Calculated properties

DFT-PBEsol run on Na2HCl (R-3m) finished: electron effective mass = 0.52 m_e
RPBE run on L10 CoPd finished: volume = 14 Å³/atom
DFT (LDA) run on ScZnInO₄ (R3m) finished: volume = 12 Å³/atom
SevenNet-l3i5+D3(BJ) (machine-learned potential) run on ScAlN2 (P-6m2) finished: volume = 12 Å³/atom
DFT-PBEsol run on KLaRu₂O₆ (P4/mmm), -3% biaxial strain in the (100) plane, other dimensions held (remark: doubtful) finished: largest spin moment on one atom = 0.000 μB
DFT-PBEsol run on CoAl (P2₁3), +4.5% biaxial strain in the (111) plane, other dimensions held finished: density of states within about 0.2 eV of the Fermi level = 0.942 states/eV per atom, mean in-plane stress, positive in tension = 14.56 GPa
DFT (LDA) run on WReTe₄ (P6̄m2), at 4 GPa finished: density of states within about 0.2 eV of the Fermi level = 0.627 states/eV per atom
PET-MAD-S 1.6+D3(BJ) (machine-learned potential) run on LaYAl₂O₆ (R32), +2.4% uniaxial strain along [11-20] finished: volume = 11 Å³/atom
DFT-PBEsol run on Ga₅AlAs₆ (P3m1) finished: formation energy = -0.3 eV/atom
PET-OMAD-S (machine-learned potential) run on maldonite (Au₂Bi), at 1.5 GPa finished: lowest optical phonon at the zone centre (negative if imaginary) = 18.69 cm⁻¹
DFT-r2SCAN run on Hf₂ZrCN₂ (C2/m), Immm order finished: density of states within about 0.4 eV of the Fermi level = 0.258 states/eV per atom
optB88-vdW run on ScGaSb₂ (R3̄m) finished: density of states within about 0.2 eV of the Fermi level = 0.659 states/eV per atom, mean Fermi velocity = 5.602 10⁵ m/s